Computed values

Ru (space group P6₃/mmc), cleavage through a sheet of Co on Ru sites in the (0001) plane, 15.79 Co per nm² or 1 per primitive cell of the plane, neutral cell, cut between atomic planes 2.13 Å apart by PBEsol on rescaled r²SCAN geometries (remark: not checked against measurements) => change in unrelaxed cleavage energy per Co atom with respect to the pristine crystal -0.24 eV, σ_max of the rigid traction–separation curve (estimated at the r²SCAN peak position) 36.4 GPa, relative change in maximum cleavage stress with respect to the pristine crystal, estimated at the separation where the r²SCAN traction peaks -11.5 %
Rh (space group Fm-3m), cleavage through a sheet of Co on Rh sites in the (111) plane, 4.0 Co per nm² or 1 per 4 primitive cells of the plane, neutral cell, cut between atomic planes 2.19 Å apart by r²SCAN+rVV10 on r²SCAN geometries (remark: not checked against measurements; r2SCAN probably overstates the clean faces' magnetism) => change in unrelaxed cleavage energy per Co atom with respect to the pristine crystal -0.10 eV, σ_max of the rigid traction–separation curve (estimated at the r²SCAN peak position) 36.4 GPa, relative change in maximum cleavage stress with respect to the pristine crystal, estimated at the separation where the r²SCAN traction peaks -1.8 %